DFT results

mBJ predicts that rhombohedral TiZrMn₂O₆ in No. 146 has a maximum spin magnetic moment on a single atom of 4.551 Bohr magnetons.

PW91 predicts that rhombohedral Cd₂SeTe in No. 166 has an electronic density of states near the Fermi level (within about 0.2 eV) of 0.322 states/eV per atom and an average vF of 4.392 10⁵ m/s.

PBE gives an isolated sheet of TiZrPtS₆ (in the unit cell of HfZrTiS₆) a mean NN distance of 2.454 Å, a thickness between the outermost atoms of 2.774 Å and a ⟨dNN⟩ (Pt site, 6-fold coordination) of 2.434 Å.

r2SCANh gives rhombohedral TiSi₄C₅ in No. 160 (at p = 6 GPa) a calculated band gap Eg of 1.9 eV.

LAK gives trigonal Ir₈NbTa₃ in No. 156 a calculated band gap Eg of 0.0 eV.

WC predicts that trigonal Ni₅Fe in No. 164 (at p = 2 GPa) has a magnetic moment of 1.0 μB/atom.

PBE predicts that rutile SnO2 in P42/mnm has a calculated minimum vertical band gap of 1.260 eV. As measured, it has a band gap of 3.5 eV (approximate).

GFN1-xTB (tight binding) gives trigonal titanium disulfide (TiS₂) in No. 164 (under biaxial strain of -1.2% in the (0001) plane) (remark: doubtful: it relaxed to a cell whose proportions differ from the given one's by over 8%) an electronic density of states near the Fermi level (within about 0.2 eV) of 0.319 states/eV per atom, an average vF of 1.037 10⁵ m/s, a strain energy per atom of 1.738 meV atom⁻¹ and an average in-plane stress (σxx + σyy)/2 (tensile > 0) of -1.565 GPa.